First-principles data

beryllium-doped BP with a dopant concentration of 10^18.54 cm⁻³, annealed at 700 °C after growth at 1100 °C, an anion share of 1 and a hydrogen partial pressure of 10^−1 bar | Our DFT code (r2SCAN) | log₁₀(p/cm⁻³) 18.31 | acceptor binding energy 0.0727 eV | solid solubility as log10(atoms/cm³) 18.22 | dopant supersaturation 0.108 eV
tantalum-doped MoS₂ with a dopant concentration of 10^16.1 cm⁻³, annealed at 600 °C after growth at 600 °C, an anion share of 1 and a hydrogen partial pressure of 10^−4 bar | Our DFT code (r2SCAN) (remark: hydrogen from H2 or its compound with the anion, whichever gives it the lower chemical potential) | log₁₀(p/cm⁻³) 16.07 | solid solubility as log10(atoms/cm³) 20.15 | dopant supersaturation -1.16 eV
gallium-doped germanium with a dopant concentration of 10^20.25 cm⁻³, grown at 900 °C under a hydrogen partial pressure of 10^0 bar and subsequently annealed at 725 °C | VASP (PBEsol with hybrid band edges) | log₁₀(p/cm⁻³) 20.25 | acceptor binding energy 0.00817 eV
gallium-doped silicon with a dopant concentration of 10^19.4 cm⁻³, grown at 1200 °C under a hydrogen partial pressure of 10^−3.5 bar | HSE (25% exact exchange in Si, 33% in Ge) defect energies with mass action | log₁₀(p/cm⁻³) 19.40 | solid solubility as log10(atoms/cm³) 20.06 | dopant supersaturation -0.341 eV
lithium-doped CuBr with a dopant concentration of 10^15 cm⁻³, grown at 300 °C and anion share 1 | VASP (PBEsol with hybrid band edges) | log₁₀(p/cm⁻³) 16.04 | log10 of the compensating charge density in cm⁻³ 19.84 | dopant supersaturation -0.801 eV
cadmium-doped GaSe with a dopant concentration of 10^16.9 cm⁻³, grown at 550 °C and anion share 1 | Our DFT code (r2SCAN) | log₁₀(p/cm⁻³) 16.67 | solid solubility as log10(atoms/cm³) 16.46 | dopant supersaturation 0.137 eV
beryllium-doped BAs with a dopant concentration of 10^19.34 cm⁻³, grown at 900 °C with anion share 1 and a hydrogen partial pressure of 10^0 bar | Our DFT code (r2SCAN) | log₁₀(p/cm⁻³) 19.34 | acceptor binding energy 0.0464 eV | solid solubility as log10(atoms/cm³) 19.52 | dopant supersaturation -0.0882 eV
beryllium-doped BP with a dopant concentration of 10^18.8 cm⁻³, grown at 900 °C and anion share 0 | VASP (PBEsol with hybrid band edges) | log₁₀(p/cm⁻³) 18.52 | solid solubility as log10(atoms/cm³) 18.35 | dopant supersaturation 0.205 eV
GaSb, doped with 10^18.16 cm⁻³ Zn, grown at 400 °C with anion share 0.7 | VASP (PBEsol) | log₁₀(p/cm⁻³) 18.65 | solid solubility as log10(atoms/cm³) 20.55 | dopant supersaturation -0.756 eV
lithium-doped ZnSe with a dopant concentration of 10^17.95 cm⁻³, grown at 1000 °C and anion share 1 | VASP (PBEsol) | log₁₀(p/cm⁻³) 18.30 | solid solubility as log10(atoms/cm³) 20.85 | dopant supersaturation -1.02 eV
niobium-doped WS₂ with a dopant concentration of 10^20.55 cm⁻³, grown at 900 °C and anion share 0.8 | HSE06 defect energies with mass action | log₁₀(p/cm⁻³) 20.55 | dopant supersaturation 0.0335 eV
diamond (C), doped with 10^19.05 cm⁻³ B, grown at 1700 °C | VASP (PBEsol) | log₁₀(p/cm⁻³) 17.79 | solid solubility as log10(atoms/cm³) 20.32 | dopant supersaturation -1.05 eV